At the DFT (r2SCAN) level, Ti5Sn3As (P6_3/mcm) shows a principal component of the electric field gradient at the tin site of -11.6 ×10²¹ V/m², a Sn quadrupolar asymmetry parameter ηQ of 0.91, a principal component of the electric field gradient at the arsenic site of 13.3 ×10²¹ V/m², an As quadrupolar asymmetry parameter ηQ of 0.00, an absolute value of eQV_zz/h at the arsenic nucleus of 100 MHz and a frequency of the uppermost As NQR line of 50.2 MHz.
At the r2SCAN+rVV10 level, ordered CsGe0.5Si0.5Te2 (Fddd) shows a ΔHf of -0.58 eV atom⁻¹.
At the DFT (r2SCAN) level, Lu15ScO24 (C2) shows an elastic stiffness constant C11 of 269 GPa, an elastic stiffness constant C12 of 121 GPa, an elastic stiffness constant C13 of 103 GPa, an elastic stiffness constant C22 of 249 GPa, an elastic stiffness constant C23 of 122 GPa and an elastic stiffness constant C33 of 270 GPa.
According to DFT (r2SCAN), RhInGa (P-62m) has a mean atoms-in-molecules (AIM) basin volume for Rh of 19.4 Å^3, a mean atoms-in-molecules (AIM) basin volume for In of 17.1 Å^3 and a mean atoms-in-molecules (AIM) basin volume for Ga of 14.3 Å^3.